First-principles data

We ran r²SCAN on CuLa₂N (space group Cmcm) and found that its permittivity at 633 nm (ε1) is -3.0 and its permittivity at 633 nm (ε2) is 9.0.

When MgNi3Zn2 (space group P4/mmm) is calculated with r²SCAN (remark: metallic, and in good metals electrons carry most of the heat), the bulk over shear modulus is 2.10, the longitudinal sound speed is 5.46 km/s, the transverse sound speed is 2.95 km/s, the mean sound speed is 3.29 km/s, the Debye temperature is 425 K and the minimum lattice thermal conductivity is 1.2 W/(m K).

When ScPSe₃S (space group P1̄) is calculated with HSE06, the calculated least direct gap is 1.97 eV and the calculated band gap with spin-orbit coupling is 1.84 eV.

When Zr₄C₃N (space group Pm3̄m) is calculated with r²SCAN, the states at the Fermi level per eV per atom of its element (Zr 4d) is 0.22, the states at the Fermi level per eV per atom of its element (C 2p) is 0.16 and the states at the Fermi level per eV per atom of its element (N 2p) is 0.083.

We ran r²SCAN on Sr₂SiO₄ (space group P2₁/m) and found that its electron density of states mass is 0.47 m_e, its effective density of conduction states at 300 K is 8.1e+18 per cm³, its distance to the next conduction band is 1.35 eV, its hole mass is 4.5 m_e, its hole density of states mass is 6.7 m_e and its effective density of valence states at 300 K is 4.3e+20 per cm³.

We ran r²SCAN on IrCuCa₂O₆ (space group P2₁/c) and found that its volume is 11.4 Å³ per atom.

We ran r²SCAN+U on Rh₃FeZn₂O₈ (space group R3̄m) and found that its largest spin moment within a sphere is 4.00 μB.

We ran r²SCAN on AgBaF₄ (space group C2/c) and found that its energy above hull is 43 meV/atom, its cohesive energy is 4.12 eV/atom and its density is 5.45 g/cm³.